DFT results

Crystal & Symmetry & Method & Result \\
\hline
Se$_3$V$_2$ & P1 & r2SCAN & first-neighbor distance r(V–Se) 2.40 Å \\
CuAl(SO4)2Cl·14H2O & P-1 & r2SCAN+rVV10 & first-neighbor distance r(H–O) 0.97 Å; first-neighbor distance r(S–O) 1.48 Å; first-neighbor distance r(Al–O) 1.87 Å; first-neighbor distance r(Cu–O) 1.93 Å; first-neighbor distance r(H–Cl) 2.05 Å \\
AsFr$_2$NaO$_4$ & P2$_1$/m & r2SCAN & first-neighbor distance r(As–O) 1.70 Å; first-neighbor distance r(Na–O) 2.33 Å; first-neighbor distance r(Fr–O) 3.09 Å \\
C$_7$H$_7$BrO$_2$ & P2$_1$ & r2SCAN+rVV10 & first-neighbor distance r(C–H) 1.08 Å; first-neighbor distance r(C–O) 1.20 Å; first-neighbor distance r(C–Br) 1.98 Å \\
CaF$_9$K$_3$Mg$_2$ & P-3m1 & r2SCAN & first-neighbor distance r(Mg–F) 1.97 Å; first-neighbor distance r(Ca–F) 2.20 Å; first-neighbor distance r(K–F) 2.88 Å \\
Ge$_2$RhTi$_6$ & P-62m & r2SCAN & first-neighbor distance r(Ti–Rh) 2.50 Å; first-neighbor distance r(Ti–Ge) 2.70 Å \\
BaSnOS & Pbcm & r2SCAN+rVV10 & first-neighbor distance r(Sn–O) 2.09 Å; first-neighbor distance r(Sn–S) 2.55 Å; first-neighbor distance r(Ba–O) 2.65 Å \\
C$_{17}$H$_{12}$ClN$_3$O$_5$ & P-1 & r2SCAN+rVV10 & first-neighbor distance r(H–O) 0.97 Å; first-neighbor distance r(H–N) 1.02 Å; first-neighbor distance r(C–H) 1.08 Å; first-neighbor distance r(C–N) 1.16 Å; first-neighbor distance r(O–N) 1.22 Å; first-neighbor distance r(C–O) 1.23 Å \\
AlS$_3$Tl$_3$ & P2$_1$/c & r2SCAN+rVV10 & first-neighbor distance r(Al–S) 2.21 Å; first-neighbor distance r(Tl–S) 2.95 Å \\
CaGd$_2$O$_4$ & Pnma & r2SCAN & first-neighbor distance r(Gd–O) 2.19 Å; first-neighbor distance r(Ca–O) 2.42 Å \\
CuF$_2$ & Cmmm & r2SCAN & first-neighbor distance r(Cu–F) 1.85 Å \\
NpPu$_2$Rb$_2$Se$_6$ & C2/m & r2SCAN+rVV10 & first-neighbor distance r(Np–Se) 2.84 Å; first-neighbor distance r(Pu–Se) 2.92 Å; first-neighbor distance r(Rb–Se) 3.45 Å \\
Cu$_3$Mn$_2$Sb$_4$ & P6$_3$/mmc & r2SCAN & first-neighbor distance r(Mn–Sb) 2.63 Å; shortest Cu–Cu bond length 2.66 Å; shortest Mn–Mn bond length 2.66 Å \\
BiIn$_7$Mg$_4$ & C2/m & r2SCAN & first-neighbor distance r(Mg–In) 3.07 Å; shortest In–In bond length 3.11 Å; first-neighbor distance r(In–Bi) 3.15 Å \\
Ba$_2$MnSe$_3$ & Cmcm & r2SCAN+rVV10 & first-neighbor distance r(Mn–Se) 2.50 Å; first-neighbor distance r(Ba–Se) 3.23 Å \\
Br$_6$PbRbV & C2 & r2SCAN+U+rVV10 & first-neighbor distance r(V–Br) 2.56 Å; first-neighbor distance r(Pb–Br) 3.00 Å; first-neighbor distance r(Rb–Br) 3.36 Å \\